Computed values

| compound | space group | case | functional | remark | result |
|---|---|---|---|---|---|
| ordered Ga$_{0.5}$Al$_{0.5}$P | R3m, rhombohedral | nickel replacing aluminum (Ni$_\text{Al}$), 1 out of 7 | DFT (PBE) | doubtful: the moment doesn't fit the electron count, so bands are partly filled on this k-mesh | total spin magnetic moment of the cell 2.777 Bohr magnetons; max. atomic spin moment m$_{s}$ 1.085 Bohr magnetons |
| ZrTi5N6 | C2/m | - | PET-OMat-S (machine-learned potential) | - | bulk modulus K 258 GPa |
| ordered AgBr$_{0.25}$Cl$_{0.75}$ | Pm$\bar{3}$m, cubic | - | GFN1-xTB (tight binding) | - | polycrystalline shear modulus in the Voigt-Reuss-Hill approximation 8.52 GPa; Young's modulus (Voigt–Reuss–Hill average) 24.38 GPa; mixing energy relative to AgBr and AgCl in the Fm$\bar{3}$m structure -0.194 meV per atom; isotropic Poisson ratio (VRH) 0.430; polycrystalline P-wave velocity 3.503 km s⁻¹; polycrystalline shear wave velocity 1.226 km s⁻¹ |
| YNi$_{2}$B$_{2}$C(100) surface | I4/mmm, tetragonal | 5.3-Å-thick slab | PBE+rVV10L | doubtful: it includes the strain energy of another functional's geometry | surface energy σ 2.42 J/m^2 |